crystal; symmetry; case; method; remark; defect formation energy [eV]
orthorhombic titanium gallium carbide Ti6GaC4; Cmcm; neutral C monovacancy, 8f position, fractional coordinates 0, 0.36, 0.04, carbon-rich environment; DFT (r2SCAN); -; 1.96
rhombohedral AlAsSeZn; R3m; neutral Se monovacancy, Se-rich chemical potentials; DFT (r2SCAN); -; 4.06
wurtzite-derived magnesium germanium nitride; -; neutral Ge monovacancy, Ge-rich chemical potentials; DFT (r2SCAN); -; 7.82
delafossite CuLaO2; R-3m; neutral Cu monovacancy, Cu-rich chemical potentials; DFT (r2SCAN); -; 1.76
thiospinel CuIr2S4; Fd-3m; neutral Cu monovacancy, Cu-rich chemical potentials; DFT (r2SCAN); -; 1.52
cubic ScAu intermetallic; Pm-3m; neutral Au monovacancy, Au-rich chemical potentials; DFT (r2SCAN); -; 2.02
tetragonal FeNiPt2 intermetallic; P4/mmm; neutral Fe monovacancy, Fe-rich chemical potentials; DFT (r2SCAN); -; 1.42
rhombohedral ordered W0.25Mo0.75; R-3m; neutral Mo monovacancy, Mo-rich chemical potentials; DFT (r2SCAN); -; 3.28
monoclinic lithium copper oxide Li3Cu2O4; C2/m; neutral O monovacancy, under O-rich conditions, 4i site with fractional coordinates 0.44, 0, 0.16; DFT (r2SCAN); Another defect let the crystal relax to a form that is 2 meV per atom lower, so the crystal may be unstable, though in a metal so small a gain may come from the sampling of k-points; 2.33
monoclinic ordered Ga0.75Al0.25N; Cm; neutral Al monovacancy, Al-rich chemical potentials; DFT (r2SCAN); -; 9.39
phenacite-type germanium nitride; -; neutral N monovacancy, Wyck. 6h, x/a = 0.33, y/b = 0.3, z/c = 0.25, N-rich chemical potentials; DFT (r2SCAN); -; 3.08
sulvanite copper niobium sulfide; P-43m; neutral Cu monovacancy, Cu-rich chemical potentials; DFT (r2SCAN); -; 1.13
cubic LaCr2Al20 intermetallic; Fd-3m; neutral La monovacancy, La-rich chemical potentials; DFT (r2SCAN); -; 2.79
monoclinic BiO4Te; C2; neutral Te monovacancy, 4c site (0.23, 0.63, 0.64), under Te-rich conditions; DFT (r2SCAN); -; 5.95
orthorhombic strontium calcium silicide SrCaSi; Pnma; neutral Ca monovacancy, Ca-rich chemical potentials; DFT (r2SCAN); -; 2.67
LaAlSi2; P-3m1; neutral Al vacancy, Al-rich; DFT (r2SCAN); -; 1.22
orthorhombic O7Si2SrTi; Cmcm; neutral Si monovacancy, Si-rich chemical potentials; DFT (r2SCAN); -; 12.77
SrTi4O8; P-1; neutral Sr vacancy, Sr-rich; r2SCAN+U; -; 4.49
hexagonal yttrium indium oxide; P6_3cm; neutral Y monovacancy, 2a site (0, 0, 0), Y-rich conditions; DFT (r2SCAN); -; 14.33
hexagonal niobium vanadium sulfide Nb3VS6; P6_322; neutral S monovacancy, S-rich chemical potentials; DFT (r2SCAN); -; 3.99
tetragonal nickel rhodium tin boride Ni2Rh4Sn2B; I4/mmm; neutral Ni monovacancy, Ni-rich chemical potentials; DFT (r2SCAN); -; 0.91
hexagonal neodymium palladium antimonide NdPdSb; P6_3/mmc; neutral Sb monovacancy, Sb-rich chemical potentials; DFT (r2SCAN); Another defect let the crystal relax to a form that is 7 meV per atom lower, so the crystal may be unstable, though in a metal so small a gain may come from the sampling of k-points; 3.40
3R-MoS2; R3m; neutral Mo vacancy, Mo-rich; r2SCAN+rVV10; -; 7.35
3R-molybdenum sulfide selenide; R3m; neutral S monovacancy, S-rich chemical potentials; r2SCAN+rVV10; -; 3.29